Calculated properties

- anti-K2NiF4-type Bi2Ca4O, Se on the Bi site, 1 of 10 replaced: N12 (remark: doubtful: it includes the strain energy of another functional's geometry) ΔE_sub -0.78 eV
- Te (space group C2): rVV10 bulk modulus B 28 GPa [measured: Te (P3121): bulk modulus 24 GPa]
- matlockite-type cerium oxychloride, neutral Li at an interstitial site, supercell of 24 atoms: PBEsol average DOS within approximately ±0.4 eV of the Fermi level 2.078 states/eV per atom, spin polarization ratio near the Fermi energy 87.21 %, total spin moment per cell 8.879 Bohr magnetons, largest on-site spin moment 1.020 Bohr magnetons
- (100)-oriented BiMgCs surface (space group P4/nmm), 7.5 Å thin film: HSE12s electron affinity 2.65 eV
- Ga3In2AsSb4 (space group R3m): PET-MAD-S 1.6 (machine-learned potential) Debye temperature from elastic wave velocities 232.6 K
- Al3GaP2As2 (space group R3m), neutral F at an interstitial site, supercell of 32 atoms: LDA calculated largest gap near E_F 1.358 eV, calculated HOMO-LUMO energy gap ΔE_HL 0.000 eV
- Pd6Ge2As (space group P31m): HSE06 average DOS within approximately ±0.4 eV of the Fermi level 0.187 states/eV per atom
- (100)-oriented Zn2CdMg2Se5 surface (space group Imm2), 4.1 Å thin film: HSE06 calculated E_g^dir 3.497 eV
- Bi2S3 (space group R-3c): HSE06 calculated E_g^dir 2.027 eV [measured: Bi2S3 (Pnma): smallest direct gap 1.7 eV (electrodeposited film)]
- KLiAg2I4 (space group I222): PBE0 median ħω of optical transitions 8.175 eV
- Ni9Co3Fe4 (space group P-4m2): r2SCAN+rVV10 average DOS within approximately ±0.4 eV of the Fermi level 0.580 states/eV per atom, spin polarization ratio near the Fermi energy -51.10 %, largest on-site spin moment 3.205 Bohr magnetons
- Tl2TiFCl4 (space group P4/mmm), S substituting for Cl, 1 in 16: r2SCAN total spin moment per cell 3 Bohr magnetons, largest on-site spin moment 0.739 Bohr magnetons